Computed values

Compound & Symmetry & Functional & Total magnetic moment per atom [μB per atom] \\
\hline
MgCuGe$_{3}$As$_{5}$ & P1 & r2SCAN & 0.00 \\
Mg$_{5}$Ni$_{2}$Ge & I4/mcm & r2SCAN & 0.00 \\